Calculated properties

Within r²SCAN+rVV10, a surface W atom (bonded to 2 O, H and 10 W; 1.2 Å below the adsorbate-free surface's top heavy atom) beside the adsorbed product of the step H2O → OH* + H* (H2O dissociates at a bond to H) on W(110)-(2×1) with 0.5 ML of O in threefold hollow sites (adsorbed at a surface density of 0.88 × 10¹⁴ per cm²) (remark: the product may have lower forms) is found to have a shortest bond length W-O of 2.03 Å, a longest bond length W-O of 2.08 Å, a bond length W-H of 2.19 Å, a shortest bond length W-W of 2.66 Å and a longest bond length W-W of 3.19 Å.